First-principles data

According to LDA, TiMoSi2 in P21/m, monoclinic (uniaxially strained by -3.6% along [001]) has a DOS near E_F (about ±0.2 eV) of 0.438 states/eV per atom.

According to r2SCAN, TaCo in P-6m2, hexagonal has a DOS near E_F (about ±0.2 eV) of 0.931 states/eV per atom, a mean Fermi speed of 3.309 10⁵ m/s, a spin polarisation near the Fermi level of -27.55 % and a maximum atom-resolved spin moment of 1.248 μB.

According to PBEsol, Zr4TiN5 in R-3m, rhombohedral has a DOS near E_F (about ±0.2 eV) of 0.345 states/eV per atom.

At the LDA level, B2 TiRh in Pm-3m, cubic shows a DOS near E_F (about ±0.2 eV) of 1.468 states/eV per atom.

According to PBEsol, a two-dimensional (2D) nanosheet of Zr2VWSe8 (ε_biax = +2.4% in plane) (remark: not the ground state) has a DOS near E_F (about ±0.2 eV) of 0.616 states/eV per atom, a spin polarisation near the Fermi level of 36.70 %, a maximum atom-resolved spin moment of 1.295 μB, a strain energy per atom of 9.712 meV/atom and a mean normal membrane stress (tension positive) of 1.697 N/m.

At the PBEsol level, Co2NiSi6 in P-3m1 shows a DOS near E_F (about ±0.2 eV) of 0.218 states/eV per atom.

According to LDA, NiCuIn3 in P3m1 has a DOS near E_F (about ±0.2 eV) of 0.233 states/eV per atom.

According to RPBE+SOC, Mo3Si in Fm-3m, cubic (cell parameters taken from Fe3Si) has a DOS near E_F (about ±0.2 eV) of 0.482 states/eV per atom and a mean Fermi speed of 6.136 10⁵ m/s.

According to PBEsol, MnPtNi6 in Fm-3m, cubic has a DOS near E_F (about ±0.2 eV) of 1.228 states/eV per atom and a maximum atom-resolved spin moment of 3.426 μB.

At the WC level, alpha-Ta2C shows a DOS near E_F (about ±0.2 eV) of 0.231 states/eV per atom and a mean Fermi speed of 4.610 10⁵ m/s.

At the LDA level, NbWCo6 in P-6m2, hexagonal (nonmagnetic calculation) shows a DOS near E_F (about ±0.2 eV) of 1.038 states/eV per atom.

At the r2SCAN+D3(BJ)-ATM level, TiSnTe4 in P2/m, monoclinic (uniaxially strained by -2% along [010]) shows a DOS near E_F (about ±0.2 eV) of 0.366 states/eV per atom, a strain energy per atom of 2.863 meV/atom and a uniaxial tensile stress (negative in compression) of -1.593 GPa.

According to r2SCAN, FeCoPt2 in Pmmm, orthorhombic has a DOS near E_F (about ±0.2 eV) of 0.608 states/eV per atom, a mean Fermi speed of 4.507 10⁵ m/s, a spin polarisation near the Fermi level of -55.36 % and a maximum atom-resolved spin moment of 3.255 μB.

At the r2SCAN level, Fe3Si in Fm-3m (at 10 GPa) shows a DOS near E_F (about ±0.2 eV) of 0.672 states/eV per atom, a mean Fermi speed of 4.264 10⁵ m/s, a spin polarisation near the Fermi level of -33.13 % and a maximum atom-resolved spin moment of 2.614 μB. Measurements on Fe3Si (Cu2MnAl type, Fm-3m) at ambient pressure find an ordered moment of 2.15 μB (for Fe, Fe II site).

According to MS2, RhPtTi2 in P4/mmm has a DOS near E_F (about ±0.2 eV) of 1.093 states/eV per atom and a mean Fermi speed of 3.613 10⁵ m/s.

According to LAK, GaSn2N in P63/mmc, hexagonal (remark: doubtful: the k-mesh, or the interpolation on it, may be too coarse) has a DOS near E_F (about ±0.2 eV) of 0.349 states/eV per atom.

At the LDA level, 1T-TiTe2 (uniaxially strained by +2.4% along [1-100], zero transverse strain) shows a DOS near E_F (about ±0.2 eV) of 0.461 states/eV per atom, a mean Fermi speed of 4.279 10⁵ m/s, a strain energy per atom of 4.327 meV/atom and a uniaxial tensile stress (negative in compression) of 2.178 GPa.

According to PBEsol, Bi2TiAlO6 in Amm2, orthorhombic (uniaxially strained by -2% along [010]) has a DOS near E_F (about ±0.2 eV) of 0.361 states/eV per atom, a spin polarisation near the Fermi level of 38.63 %, a maximum atom-resolved spin moment of 0.369 μB, a strain energy per atom of 3.177 meV/atom and a uniaxial tensile stress (negative in compression) of -4.159 GPa.

According to RPBE, Ba2ZrTaO6 in P4/mmm, tetragonal (uniaxially strained by +2% along [100], zero transverse strain) has a DOS near E_F (about ±0.2 eV) of 0.205 states/eV per atom.

According to revPBE, YMn2Sb2 in P-3m1, trigonal has a DOS near E_F (about ±0.2 eV) of 0.620 states/eV per atom and a maximum atom-resolved spin moment of 3.508 μB.

According to LDA, Pb4As in I4/mmm, tetragonal has a DOS near E_F (about ±0.2 eV) of 0.488 states/eV per atom.

According to GFN1-xTB (tight binding), BP in P-6m2, hexagonal has a DOS near E_F (about ±0.2 eV) of 0.417 states/eV per atom, a mean Fermi speed of 10.35 10⁵ m/s and an energy difference ΔE with respect to the zincblende phase of 1159 meV/atom.

At the r2SCAN level, Ge3SSe5 in P3m1 shows a DOS near E_F (about ±0.2 eV) of 0.148 states/eV per atom.

At the PBE level, orthorhombic NiSi in Pnma, orthorhombic (external pressure of 6 GPa) shows a DOS near E_F (about ±0.2 eV) of 0.259 states/eV per atom.

At the PBEsol level, AuAg2Sn in Ama2, orthorhombic shows a DOS near E_F (about ±0.2 eV) of 0.271 states/eV per atom.

According to PBE, Hf4C3N in R-3m, rhombohedral (biaxial ε_∥ = +0.5%, (0001) plane) has a DOS near E_F (about ±0.2 eV) of 0.149 states/eV per atom, a strain energy per atom of 1.012 meV/atom and a mean in-plane normal stress in the tension-positive convention of 2.722 GPa.

At the PBE level, AuBiSe4 in P2/m, monoclinic shows a DOS near E_F (about ±0.2 eV) of 0.167 states/eV per atom.

At the PBE level, YAlSe3 in Pm-3m, cubic (external pressure of 2.5 GPa) shows a DOS near E_F (about ±0.2 eV) of 0.210 states/eV per atom.

At the PBEsol level, SrAl2NbO6 in R32 shows a DOS near E_F (about ±0.2 eV) of 0.484 states/eV per atom.

At the rSCAN level, Ba2TaRuO6 in P4/mmm, tetragonal shows a DOS near E_F (about ±0.2 eV) of 0.205 states/eV per atom, a spin polarisation near the Fermi level of -78.12 % and a maximum atom-resolved spin moment of 0.806 μB.

According to PBE, HfMnP in P4/nmm, tetragonal has a DOS near E_F (about ±0.2 eV) of 0.439 states/eV per atom, a spin polarisation near the Fermi level of -32.06 % and a maximum atom-resolved spin moment of 1.771 μB.

According to LAK, Ca2HgSb in Fm-3m, cubic has a DOS near E_F (about ±0.2 eV) of 0.710 states/eV per atom and a mean Fermi speed of 5.830 10⁵ m/s.